formula  symmetry  case  theory  result
tetragonal AlGeMn6  P4/mmm  -  r2SCAN+DMFT at 600 K with a fixed double counting, paramagnetic, with an assumed rate for phonons  resistivity at 600 K by DMFT 182 μΩ cm; paramagnet's Seebeck coefficient at 600 K by DMFT 4 μV/K
hexagonal LaNiSb  P6_3/mmc  -  r2SCAN  shear modulus 34 GPa; Young's modulus 91 GPa
orthorhombic CdGaSbTe  Pmn2_1  -  HSE06  calculated band gap 1.1 eV
rhombohedral Bi2Ca3Te6  R-3m  -  r2SCAN+rVV10  volume 33 Å³/atom
rock-salt AsSn  -  -  PBEsol  net magnetic moment 0.0 μB/atom
ZnAlAsTe  R3m  -  HSE06+D3  net magnetic moment 0.0 μB/atom
hexagonal BaCuSi  P6_3/mmc  spin-orbit: if heavy  phonons alone in r2SCAN, at 300 K  phonon-limited resistivity at 300 K in r2SCAN, with any correction for spin-orbit coupling 28.49 μΩ cm; mean free path of electrons at 300 K in r2SCAN, with any correction for spin-orbit coupling 5.4 nm
Mn3FeSi4  R3  -  r2SCAN  largest atomic moment 2.11 μB; magnetisation 0.91 T; size of the spin polarisation at Fermi level 53 %; lead of parallel spins over the best other order 60 meV per magnetic atom